Simulation summary

α-germanium, Ir_Ge, neutral, 1 unpaired electron / r²SCAN + T-matrix and Boltzmann transport (remark: this method missed its lab check; leaves out scattering by the defect's spin or reorientation) / number density of defects degrading the 300 K lattice thermal conductivity by 10% 4.5e+18 cm⁻³ / number density of defects degrading the 300 K lattice thermal conductivity by 50% 9.4e+19 cm⁻³